compound, symmetry, case, functional, smallest-magnitude principal value of the ¹⁴N hyperfine tensor [MHz], intermediate-magnitude principal value of the ¹⁴N hyperfine tensor [MHz], largest-magnitude principal value of the ¹⁴N hyperfine tensor [MHz], core spin-polarisation contribution to the ¹⁴N Fermi contact term [MHz]
hexagonal boron nitride, -, "(B_N–B_N) defect complex, at the measured lattice, charge +1, spin 1/2, about Cs symmetry, nucleus: N with 3 B at 1.40 to 1.42 Å, 2.51 Å from the atom with the most spin", hybrid DFT (HSE06), -1.53, -1.81, 11.6, -4.44
wurtzite aluminium nitride, P63mc, "Tc_Al center, charge -2, spin 2, about Cs symmetry, nucleus: N with 3 Al at 1.81 to 1.82 Å and 1 Tc at 2.28 Å, 2.28 Å from the atom with the most spin, mean of 2 alike", hybrid DFT (HSE06), 2.62, 3.57, 4.05, -0.76
wurtzite gallium mononitride, -, "(B_Ga–In_Ga) defect complex, charge +1, spin 1/2, about C1 symmetry, nucleus: N with 4 Ga at 1.95 Å, 2.97 Å from the atom with the most spin", hybrid DFT (HSE06), 1.86, 1.90, 9.56, -2.46